DFT results

Task: estimate the HSE06 hybrid DFT result for P₂TeSe₆ (space group R3).
Answer: high-frequency dielectric constant 9.82, optical refractive index 3.13, birefringence Δn 0.772, reflectance R (hν < E_g) 0.267 and electronic polarizability volume 43.0 Å³ per formula unit